DFT results

## hydroxylated α-cristobalite SiO2(101) with 4.9 single silanols per nm², reaction O-SiMe2(NMe2)* + N2O → O-SiMe(NMe2)(OMe)* + N2 (oxidant's insertion; following O-H* + SiMe2(NMe2)2 → O-SiMe2(NMe2)* + HNMe2; the grafted Si is bonded to one O of the surface), periodic surface cell, 1.63 nm²
transition-state theory on RPBE//r²SCAN+rVV10 results
remark: not checked against measurements
log10 of the rate of crossing the barrier in s⁻¹ (from the gas at 1 Torr, per free site, 100 °C): -36.5
log10 of the rate of crossing the barrier in s⁻¹ (from the gas at 1 Torr, per free site, 200 °C): -28.2
log10 of the rate of crossing the barrier in s⁻¹ (from the gas at 1 Torr, per free site, 300 °C): -22.7
log10 of the rate of crossing the barrier in s⁻¹ (from the gas at 1 Torr, per free site, 400 °C): -18.9

## Si(100)-(2×1), with one H on each dimer atom, reaction Si-H* + BCl3 → Si-BCl2* + HCl (ligand exchange on a hydrogen-ended surface), 1.18 nm² cell
transition-state theory on ωB97M-V//r²SCAN+rVV10 with a CCSD(T) cluster correction results
remark: not checked against measurements
log10 of the rate of crossing the barrier in s⁻¹ (from the gas at 1 Torr, per free site, 100 °C): -17.2
log10 of the rate of crossing the barrier in s⁻¹ (from the gas at 1 Torr, per free site, 200 °C): -13.1
log10 of the rate of crossing the barrier in s⁻¹ (from the gas at 1 Torr, per free site, 300 °C): -10.4
log10 of the rate of crossing the barrier in s⁻¹ (from the gas at 1 Torr, per free site, 400 °C): -8.5
log10 of the rate constant of crossing the barrier in s⁻¹ (from the adsorbed state, 100 °C): -10.2
log10 of the rate constant of crossing the barrier in s⁻¹ (from the adsorbed state, 200 °C): -5.4

## Cl-covered Si(001)-2×1, reaction Si2H6(g) + Cl* → SiH3* + SiH3Cl(g) (exchange with a surface group; the two bonds swap partners) at a surface Ge atom next to Ge, periodic surface cell, 2.36 nm²
transition-state theory on ωB97M-V//r²SCAN+rVV10 results
remark: not checked against measurements
log10 of the rate of crossing the barrier in s⁻¹ (from the gas at 1 Torr, per free site, 400 °C): -12.9
log10 of the rate of crossing the barrier in s⁻¹ (from the gas at 1 Torr, per free site, 600 °C): -9.5
log10 of the rate of crossing the barrier in s⁻¹ (from the gas at 1 Torr, per free site, 800 °C): -7.4
log10 of the rate of crossing the barrier in s⁻¹ (from the gas at 1 Torr, per free site, 1000 °C): -5.9
log10 of the rate constant of crossing the barrier in s⁻¹ (from the adsorbed state, 400 °C): -4.9
log10 of the rate constant of crossing the barrier in s⁻¹ (from the adsorbed state, 600 °C): -1.3